## In8Bi4Se3S (space group C222)
HISS results
remark: doubtful: the cell and its end members may not have kept one structure
energy relative to the composition-weighted average of In<sub>2</sub>BiSe and In<sub>2</sub>BiS in their I41/amd forms: 1.640 meV atom⁻¹